Calculated properties

MgZnSe₂ (P-4m2), +1.5% biaxial strain parallel to (001)
functional: DD-RSH-CAM
computed minimum direct band gap: 3.295 eV